DFT results

C5Hf6Sb2 in R-3m | r2SCAN+rVV10 | density: 11.18 g/cm³ | energy above competing phases: 5 meV/atom | cohesive energy: 7.45 eV/atom | states at Fermi level: 0.17 per eV per atom
cristobalite-type NOP in I212121 | r2SCAN | density: 2.72 g/cm³ | energy above competing phases: -56 meV/atom | cohesive energy: 4.96 eV/atom